DFT results

compound, space group, case, method, remark, result
CuMn3La2Ge4, No. 115, -, r²SCAN, the magnetic order is undecided, maximum local magnetic moment 3.74 μ_B; saturation magnetic polarisation Js 0.00 T; magnitude of the spin polarization at the Fermi level 0.00 %; energetic preference for ferromagnetism over the lowest-lying alternative ordering -34 meV per magnetic atom
Sc7Ag8YBa16O32, No. 139, -, r²SCAN, -, volume per atom 18.1 A^3/atom
NiY5S4, No. 12, (31-2) slab, the study of adsorption in HSE06 (starting from r2SCAN's structures), -, adsorption energy E_ads of CO calculated with the HSE06 hybrid functional -2.172 eV
NbCu7Lu24O48, No. 1, -, r2SCAN+U, -, incompressibility 158 GPa